DFT results

| Compound | Space group | System | Theory | Remark | log₁₀(N_vac/N_host) for a trapped Cl fraction of 0.5 at T = 100 °C | log₁₀(N_vac/N_host) for a trapped Cl fraction of 0.5 at T = 400 °C | log₁₀(N_vac/N_host) for a trapped Cl fraction of 0.5 at T = 800 °C |
|---|---|---|---|---|---|---|---|
| iridium monosilicide (IrSi) | Pnma, #62 | V_Si–Cl complex | RPBE on rescaled r2SCAN geometries | not checked against measurements; the small cell strains the interstitial, raising its energy | -57.1 | -31.8 | -20.1 |